First-principles data

Calculations on WZnMg2O6 (R3, rhombohedral) with DFT-HSE06 yield a magnetic moment of 0.00 μB per atom.

With DFT-r2SCAN, we obtain for Ga7Li2 (Cm, monoclinic) a magnetic moment of 0.00 μB per atom.

Calculations on CrAsO4 (Pnma) with r2SCAN+U (remark: the magnetic order is undecided) yield a magnetic moment of 0.50 μB per atom.

With DFT-r2SCAN, we obtain for PtMgO3 (R-3, rhombohedral) a magnetic moment of 0.00 μB per atom.

With DFT-r2SCAN, we obtain for Ni4CaB (P6/mmm, hexagonal) a magnetic moment of 0.00 μB per atom.

Calculations on NaCuTiS3 (Pnma) with DFT-r2SCAN yield a magnetic moment of 0.00 μB per atom.

With DFT-HSE06, we obtain for CoTeO3 (Pnma, orthorhombic) a magnetic moment of 0.00 μB per atom.

With DFT-r2SCAN, we obtain for GaV8 (I4/mmm, tetragonal) a magnetic moment of 0.00 μB per atom.

Calculations on Cs2NaSb (Fm-3m) with r2SCAN+rVV10 yield a magnetic moment of 0.00 μB per atom.

Calculations on AlCdAsSe (Pmn21, orthorhombic) with DFT-r2SCAN yield a magnetic moment of 0.00 μB per atom.

Calculations on MgBa2SeO6 (Fm-3m, cubic) with DFT-r2SCAN yield a magnetic moment of 0.00 μB per atom.

Calculations on BaRbBr3 (R3c, rhombohedral) with r2SCAN+rVV10 yield a magnetic moment of 0.00 μB per atom.

Calculations on Ni2MgO4 (I41/amd, tetragonal) with r2SCAN+U yield a magnetic moment of 0.29 μB per atom.

With r2SCAN+rVV10, we obtain for P4S10 (P-1, triclinic) a magnetic moment of 0.00 μB per atom.

With DFT-r2SCAN, we obtain for Zn3Pa (P63/mmc, hexagonal) a magnetic moment of 0.00 μB per atom.

With DFT-r2SCAN, we obtain for N2H6AsF5 (Pnn2, orthorhombic) a magnetic moment of 0.00 μB per atom.